the reaction CH3OH* → CH2OH* + H* on Ir(211) precovered with 9.1 CO per nm², 1.09 nm² cell / harmonic transition-state theory on RPBE//rev-vdW-DF2 / log10 of the reactive uptake coefficient at 300 °C, excluding site blocking by the layer -18.5
reaction Al(dmap)Cl* → Al(dmap)* + Cl* on Al/Cu-terminated θ-CuAl2(101), dmap: 1-dimethylamino-2-propoxide / RPBE//rev-vdW-DF2 (remark: this method puts whole depositions too far uphill) / ΔE_r (each adsorbed species calculated separately) 0.24 eV
F on O's site in amorphous In-Ga oxide (In:Ga = 2:1), at an O site originally bonded to Ga at 1.92 Å, Ga at 1.94 Å, In at 2.06 Å / HSE06 (remark: a learned potential made the glass; not checked against measurements; one site in one model; includes a lasting rearrangement of the glass) / Fermi level, counted upwards from the conduction band minimum, at which the ion takes two electrons and parts into a neutral O vacancy and a distant ion (charge +1) 0.73 eV
4H-SiC, P_Si–P_C center, 4H polytype, charge 0, Cs symmetry, local vibrational mode: the highest of 3, mostly of atoms other than the defect's P, in a phonon gap / r2SCAN (remark: its lab check passed, but had no case like this) / harmonic frequency ω 720 1/cm
(0001) surface of β-Si3N4 terminated by Cl (6.0 nm⁻²) and NH (6.0 nm⁻²), etch step (*N)2SiCl2 + HF(g) → (*N)SiCl2F + *NH (HF breaking the Si-N back bond; once the site has reacted with 1 HCl; the site also has a dative bond to *NH2), periodic slab with a lateral area of 1.50 nm² / HSE06-D3(BJ)//r²SCAN+rVV10 with a ωB97M-V cluster correction (remark: r2SCAN+rVV10 missed its lab check on barriers; a barrierless path may exist; includes the relief of any strain from the step before; other bonds change too) / reverse barrier 2.47 eV
low-density a-InGaZnO4 (ρ = 5.53 g/cm³), O atom (neighbours Ga at 1.82 Å (which has 4 O), In at 2.13 Å (3 O), In at 2.20 Å (6 O); 2.95 Å from the defect) at an O vacancy with one H 2.7 Å away (charge -1; as H on metal; the missing O was bonded to 2 In and 1 Zn; the metals nearest to the vacant site are Zn at 1.7 Å, In at 1.7 Å, In at 2.3 Å, Zn at 3.2 Å and In at 3.3 Å) / LAK on r²SCAN geometries (remark: such values missed their lab check; a learned potential made the glass; metals trap two of the electrons, and in HSE06 such forms are almost never as stable as charge +1) / electric quadrupole coupling constant C_Q of the O-17 nucleus 5.25 MHz / η (EFG) 0.35
P6₃mc phase of GaN with 1.39% of its gallium atoms replaced by hafnium (6.1×10²⁰ cm⁻³), periodically doped with neutral impurities, r2SCAN cell parameters from before doping, excluding SOC / r2SCAN (remark: the same calculation in HSE06 missed its lab check) / calculated doped-minus-undoped band gap difference using the host-like band edges 0.035 eV
m-HfO2, Lu_Hf–La_Hf center, charge -1, spin 1/2, about C1 symmetry, nucleus: La with 7 O at 2.24 to 2.45 Å, part of the defect, 2.3 Å from the atom with the most spin / DD-PBE0 on HSE06 geometries (remark: this charge is never the stable one; the isotropic part lacks core polarization) / isotropic hyperfine constant a_iso of ¹³⁹La 170 MHz / anisotropic ¹³⁹La hyperfine coupling constant b (A∥ = a + 2b) 52.2 MHz